First-principles data

| crystal | symmetry | system | method | result |
|---|---|---|---|---|
| YB | R-3m | - | r²SCAN | phonon cutoff energy 80 meV |
| AlCaO4Y | I4mm | conduction-band electrons | r²SCAN + SOC | thermopower S with 1e+18 carriers/cm³ at 300 K -428 μV K⁻¹; thermopower S with 1e+19 carriers/cm³ at 300 K -236 μV K⁻¹; thermopower S with 1e+20 carriers/cm³ at 300 K -81 μV K⁻¹ |